Q: What does r2SCAN+rVV10 give for RuScMg (P-62m) (remark: doubtful: it includes the strain energy of another functional's geometry)?
A: The enthalpy of formation is -0.22 eV/atom.